Computed values

PBEsol predicts that zinc-blende CdSe in F-43m has a theoretical band gap of 0.47 eV. In experiments on it, the band gap is 1.7 eV (sphalerite, 300 K, direct). GFN1-xTB (tight binding) gives SiGe7 in Pmm2, orthorhombic (+1% equibiaxial strain in (001), other strain components zero) a theoretical band gap of 0.00 eV. PBE+D3(BJ) predicts that SiO2 in C2, monoclinic has a theoretical band gap of 5.65 eV. Experiment gives SiO2 (quartz, P3121) a band gap of 9.0 eV (approximate). GFN1-xTB (tight binding) predicts that WNbS2Se2 in P-6m2, hexagonal (+1.5% uniaxial strain parallel to [0001]) has a theoretical band gap of 0.00 eV.